{"formula": "amorphous InGaZnO4 slab bearing 6.9 OH per square nanometer of surface", "case": "loss peak (mostly the O-H stretch of OH bonded to two Zn) in the infrared difference spectrum (after less before, reacting groups only, field normal to the surface, 20 cm-1 line width) of the step O-H* + Si(OEt)4 → O-Si(OEt)3* + EtOH, simulation cell of 1.2 nm²", "xc": "r2SCAN+rVV10", "remark": "such values missed their lab check in r2SCAN+rVV10; one small patch, and a learned potential made the glass; the product may have lower forms", "harmonic wavenumber [cm-1]": 3809}
{"formula": "CdTe", "sg": "F-43m", "case": "(100) biaxial tension, equal in-plane strains, zero out-of-plane normal stress", "xc": "HSE06 on r2SCAN geometries", "remark": "past the first instability in r2SCAN; on a coarse k-mesh that may miss the band edges", "band gap (at r2SCAN's highest stress) [eV]": 0.00}
{"formula": "diamond (C)", "case": "O_{C}–Be_{C} pair, charge +1, spin 1/2, about Cs symmetry, nucleus: C with 4 C at 1.53 to 1.55 Å, 4.02 Å from the atom with the most spin, mean of 2 alike", "xc": "HSE", "principal ¹³C hyperfine value (smallest in size) [MHz]": 3.22, "principal ¹³C hyperfine value (middle in size) [MHz]": 3.37, "principal ¹³C hyperfine value (largest in size) [MHz]": 14.0, "core-polarization part of the isotropic ¹³C hyperfine coupling [MHz]": -3.39}
{"formula": "baddeleyite-type HfO2", "case": "point defect Os_{Hf}, charge -3, spin 1/2, about C1 symmetry, nucleus: O with 1 Os at 2.08 Å and 3 Hf at 2.10 to 2.22 Å, 2.08 Å from the atom with the most spin", "xc": "r2SCAN on HSE06 geometries", "remark": "this charge is never the stable one", "quadrupole coupling eQVzz/h of ¹⁷O [MHz]": -3.01, "net spin on the atom (in its Voronoi cell) [electrons]": 0.011}
{"formula": "MgO", "sg": "Fm-3m", "case": "N on O's site, net spin 2 μB at charge +1 and 1 μB at charge 0", "xc": "HISS", "remark": "such barriers missed their lab check, and real ones can be far lower", "Marcus capture barrier (hole capture at charge 0) [eV]": 0.02}
{"formula": "additional B atom in a-Al60Ti40", "case": "mean of per-cell values, not corrected for tunneling", "xc": "RPBE + harmonic transition-state theory on rescaled r2SCAN geometries and vibrations", "remark": "not checked against measurements; a site's energy may be too low, if the glass itself settled; a most stable site has a host atom moved to another place, and a lower one may have been missed; a learned potential made the glass; may be off by several orders of magnitude", "log10 of the diffusivity in m²/s (25 °C)": -38.0, "log10 of the diffusivity in m²/s (100 °C)": -31.7, "log10 of the diffusivity in m²/s (400 °C)": -20.4}
{"formula": "HfZrO4", "sg": "Pc", "case": "W_{Hf}–Al_{Hf} pair, polar orthorhombic phase, Hf and Zr in alternate (001) planes, charge -2, spin 3/2, about C1 symmetry, nucleus: Hf with 7 O at 2.03 to 2.27 Å, 3.41 Å from the atom with the most spin", "xc": "r2SCAN on HSE06 geometries", "remark": "hardly checked against measurements for such a metal; the isotropic part lacks core polarization", "isotropic ¹⁷⁷Hf hyperfine coupling a [MHz]": 5.08, "axial ¹⁷⁷Hf hyperfine coupling b (A∥ = a + 2b) [MHz]": 0.19}
{"formula": "(001) surface of anatase TiO2, initially clean, following adsorption of 0.8 HCl nm⁻²", "case": "cell area 1.28 nm²", "xc": "RPBE//r2SCAN+rVV10", "remark": "a rebuilt layer, which a real surface needn't reach; the starting surface has a lower form", "shift of the vacuum level from the unmodified surface (against the potential deep in the slab) [eV]": 0.53}
{"formula": "diffusion of the interstitial B along the Σ7 (321)[-111] symmetric tilt grain boundary in CsCl-type RuAl", "xc": "RPBE", "remark": "not checked against measurements", "segregation energy from the same defect in bulk RuAl (negative if bound) [eV]": -1.31}
{"formula": "CH2CC adsorbed on Al-terminated D023-ZrAl3(110)", "xc": "optB88-vdW//rev-vdW-DF2", "remark": "the same calculation in rev-vdW-DF2 missed its lab check", "formation energy (against CH4(g) and H2(g)) [eV]": 3.84}
{"formula": "gallium zinc oxide (amorphous, 1 Ga per 1 Zn)", "case": "O atom (neighbours Ga at 1.84 Å (which has 4 O), Ga at 1.85 Å (4 O), Ga at 2.01 Å (5 O)), pristine, quenched model 4, 1 eV broadening, energies calibrated against the measured ZnO peak", "xc": "LAK with a full core hole on r2SCAN geometries", "remark": "not checked against measurements; a learned potential made the glass", "peak cross-section of the O K-edge absorption (1st of 3 peaks) [Mb]": 1.41, "peak cross-section of the O K-edge absorption (2nd of 3 peaks) [Mb]": 0.81, "peak cross-section of the O K-edge absorption (3rd of 3 peaks) [Mb]": 0.59}
{"formula": "Y interstitial in a-LaAlO3", "case": "ground-state site in each structural model, averaged over models", "xc": "PBEsol on r2SCAN geometries", "remark": "not checked against measurements; a learned potential made the glass; charge or spin leaves the guest in some cells", "transition level above valence band (+3/+2) [eV]": 3.03}
{"formula": "indium gallium oxide (amorphous, 1 In per 2 Ga)", "case": "Ga atom (bonded to 4 O; 3.64 Å from the defect) at an O vacancy (charge 0; the missing O was bonded to 1 In and 2 Ga; nearest metals Ga at 1.2 Å, In at 2.2 Å, Ga at 2.6 Å, Ga at 2.8 Å and Ga at 3.5 Å)", "xc": "HSE06 on r2SCAN geometries", "remark": "such values missed their lab check; a learned potential made the glass", "quadrupole coupling C_Q of ⁷¹Ga [MHz]": -21.6}
{"formula": "reaction iPr-amd* → CH3CH(CH3)NC(CH3)NC(CH3)CH3* + H* on Al-terminated Ni2Al3(10-11)", "case": "iPr-amd: N,N'-diisopropylacetamidinate", "xc": "RPBE//rev-vdW-DF2", "remark": "not checked against measurements", "reaction energy (each species adsorbed separately) [eV]": 0.08}
{"formula": "hexagonal GaN", "case": "point defect Nb_{Ga}, 1×10²⁰ defects per cm³ in the +1 charge state, 1 unpaired spin each, without phonon-carrier scattering, isotropic average", "xc": "HSE06 (partly with r2SCAN force constants) + T-matrix and Boltzmann transport", "remark": "the same calculation in r2SCAN missed its lab check on dopants that give free carriers; the defect's scattering is probably a little low; leaves out scattering by the defect's spin or reorientation; from a small supercell, whose images affect the defect strongly", "lattice thermal conductivity at 300 K (free paths limited by boundaries to 20 nm) [W/(m K)]": 17.4, "lattice thermal conductivity at 300 K (free paths limited by boundaries to 100 nm) [W/(m K)]": 38.4, "lattice thermal conductivity at 300 K (free paths limited by boundaries to 1000 nm) [W/(m K)]": 66.4}
{"formula": "gaseous BMe3(NCMe)", "case": "name: (acetonitrile)trimethylboron", "xc": "binary-encounter-Bethe (BEB) theory on G0W0 levels//ωB97X-D3(BJ)", "remark": "not checked against measurements", "electron energy at the peak of the ionization cross section [eV]": 71}